{"formula": "orthorhombic ordered AlSb0.875As0.125", "sg": "Fmm2", "xc": "DFT-PBEsol", "crystal density [g/cc]": 4.169, "average nearest-neighbor distance [Å]": 2.607, "lattice parameter a [Å]": 8.639, "length of lattice vector b [Å]": 17.27, "length of lattice vector c [Å]": 12.20, "mean interatomic distance between aluminum and its 4 nearest neighbouring atoms [Å]": 2.645}
{"formula": "cubic Co4AlSiO8", "sg": "F-43m", "xc": "DFT-PBE", "net spin moment [μB per atom]": 0.93}
{"formula": "monoclinic MoReS4", "sg": "Cc", "xc": "r²SCAN+D3(BJ)", "V/N [Å³/atom]": 17.7}
{"formula": "monoclinic Ta2NbVO10", "sg": "Pm", "case": "N substituting for O (N_{O}) (site 2 of 10), 10% N", "xc": "PW91", "remark": "doubtful: the moment doesn't fit the electron count, so bands are partly filled on this k-mesh", "net μ_spin per cell [μB]": 0.886, "maximum atom-resolved spin moment [μB]": 0.244}
{"formula": "cubic VFe2Al", "sg": "Fm-3m", "xc": "RPBE", "remark": "doubtful", "average DOS within approximately ±0.2 eV of the Fermi level [states/eV per atom]": 0.081}
{"formula": "BaAg2Ga", "sg": "R-3m", "case": "(11-20) surface, 6.9 Å film", "xc": "DFT-PBEsol", "electron work function [eV]": 3.31}
{"formula": "InCu3O2", "sg": "R-3m", "xc": "SevenNet-l3i5 (machine-learned potential)", "compression modulus [GPa]": 53}
{"formula": "Ge2BiSb3Te8", "sg": "Cm", "xc": "r²SCAN+rVV10", "calculated bandgap [eV]": 0.22}
{"formula": "tetragonal HfTaNbC3", "sg": "I4mm", "xc": "revPBE", "average DOS within approximately ±0.4 eV of the Fermi level [states/eV per atom]": 0.319}
{"formula": "orthorhombic NaLiH4N2", "sg": "Fdd2", "xc": "DFT-r2SCAN", "remark": "doubtful: it includes the strain energy of another functional's geometry", "formation energy [eV per atom]": -0.46}
{"formula": "monoclinic Na2Be2O3(001) surface", "sg": "P21/c", "case": "9.8 Å film", "xc": "MACE-MPA-0+D3(BJ) (machine-learned potential)", "surface formation energy [J/m^2]": 1.07}
{"formula": "RuCo6", "sg": "C2/m", "case": "(001) surface, 11.0 Å film", "xc": "DFT-PBEsol", "electron work function [eV]": 4.27}
{"formula": "monoclinic MgSiO3", "sg": "C2/m", "xc": "DFT (LDA)", "m_h* (harmonic average over directions) [m_e]": 2.563}
{"formula": "MgCdTe2", "sg": "P3m1", "case": "(11-20) surface, 9.2 Å film", "xc": "PBE0@PBE", "ionization energy [eV]": 6.48}
{"formula": "cubic Hf4C3N", "sg": "Pm-3m", "case": "neutral N vacancy (VN), 32-atom cell, from the pure elements", "xc": "DFT-r2SCAN", "formation energy [eV]": 4.44}
{"formula": "hexagonal CdTe(10-10) surface", "sg": "P63mc", "case": "15.9 Å film", "xc": "r²SCAN+D4", "ionization energy [eV]": 5.48, "experiment": "CdTe (F-43m): ionisation energy 5.8 eV"}